compound	system	theory	remark	thermochemical threshold energy at 0 K [eV]
gas-phase dissociative electron attachment e⁻ + In(SiMe3)Cl2 → In(SiMe3)Cl⁻ + Cl	-	r2SCAN-D4//ωB97X-D3(BJ)	not checked against measurements	2.13
the gas-phase dissociative ionization e⁻ + TiF2(NH2) → TiF(NH2)⁺ + F + 2 e⁻	-	B2GP-PLYP-D3(BJ)//ωB97X-D3(BJ)	not checked against measurements	13.50
the gas-phase dissociative electron attachment e⁻ + BCl2(dmp) → BCl2⁻ + dmp	dmp: 3-dimethylaminopropyl	r2SCAN-D4//ωB97X-D3(BJ)	not checked against measurements	3.85
gas-phase ion-pair formation e⁻ + AlH2(OtBu) → AlH2⁻ + OtBu⁺ (rearranged) + e⁻	-	CCSD(T)//ωB97X-D3(BJ)	not checked against measurements	9.91
reaction Si(OH)₄(g) + e⁻ → Si(OH)₃⁺(g) + OH⁻(g) + e⁻	-	CCSD(T)//ωB97X-D3(BJ)	not checked against measurements	10.85
gas-phase dissociative attachment (e + HfCl₂(OH)₂ → OH⁻ + HfCl₂(OH))	-	PBE0-D3(BJ)//ωB97X-D3(BJ)	not checked against measurements	4.00
gas-phase dissociative electron attachment e⁻ + AsCl2(OEt) → AsCl(OEt) + Cl⁻	-	PBE0-D3(BJ)//ωB97X-D3(BJ)	not checked against measurements	-0.12
gas-phase dissociative ionization e⁻ + SiF3(dmp) → SiF2(dmp)⁺ + F + 2 e⁻	dmp: 3-dimethylaminopropyl	B2GP-PLYP-D3(BJ)//ωB97X-D3(BJ)	not checked against measurements	11.17
gas-phase ion-pair formation e⁻ + InCl2(NEtMe) → InCl(NEtMe)⁺ (rearranged) + Cl⁻ + e⁻	-	r2SCAN-D4//ωB97X-D3(BJ)	not checked against measurements	7.29
gas-phase ion-pair formation e⁻ + Ru(allyl)2(CO)2 → Ru(allyl)2(CO)⁻ + CO⁺ + e⁻	-	PBE0-D3(BJ)//ωB97X-D3(BJ)	not checked against measurements	14.86
gas-phase dissociative electron attachment e⁻ + ZnMeBr → ZnBr⁻ + CH3	-	ωB97M-V//ωB97X-D3(BJ)	not checked against measurements	0.93
gas-phase ion-pair dissociation e⁻ + PbI₄ → PbI₃⁺ (rearranged) + I⁻ + e⁻	-	ωB97M-V//ωB97X-D3(BJ)	not checked against measurements	6.34